DFT results

According to PBEsol, a (11-20)-oriented B2AsSb surface in #160 (3.5 Å film) has a mean distance to the nearest neighbour of 2.034 Å, a distance between the film's outermost nuclei of 2.387 Å and a shortest distance between two atoms of 1.965 Å.
At the PBEsol level, a (100)-oriented WP2 surface in #12 (11.1 Å film) shows a mean distance to the nearest neighbour of 2.402 Å, a distance between the film's outermost nuclei of 9.404 Å and a shortest distance between two atoms of 2.233 Å.
According to PBEsol, a (100)-oriented ZnHg3MgTe5 surface in #44 (6.8 Å film) has a mean distance to the nearest neighbour of 2.722 Å, a distance between the film's outermost nuclei of 5.101 Å and a shortest distance between two atoms of 2.593 Å.
At the PBEsol level, a (100)-oriented Ni2CoSi6 surface in #139 (3.8 Å film) shows a mean distance to the nearest neighbour of 2.282 Å, a distance between the film's outermost nuclei of 2.042 Å and a shortest distance between two atoms of 2.260 Å.
According to PBEsol, a (11-20)-oriented Zn2CdMgO4 surface in #156 (5.0 Å film) has a mean distance to the nearest neighbour of 1.930 Å, a distance between the film's outermost nuclei of 3.706 Å and a shortest distance between two atoms of 1.850 Å.
According to PBEsol, a (001)-cut slab of Fe2MoB4 (about 12 Å thick, with Co for the outermost Fe) has a mean distance to the nearest neighbour of 1.924 Å, a height between the outermost atoms of 10.69 Å and a distance from a replaced site to the nearest atom of the rest of the film of 1.990 Å.
According to PBE, a (110) film of LiSi2N3 (about 9 Å thick (on the ordered crystal's own axes), with Na for the outermost Li) has a mean distance to the nearest neighbour of 1.787 Å, a height between the outermost atoms of 8.743 Å and a distance from a replaced site to the nearest atom of the rest of the film of 2.399 Å.
According to PBE, a (110)-oriented Al6Co surface in #71 (11.3 Å film) has a mean distance to the nearest neighbour of 2.626 Å, a distance between the film's outermost nuclei of 9.362 Å and a shortest distance between two atoms of 2.479 Å.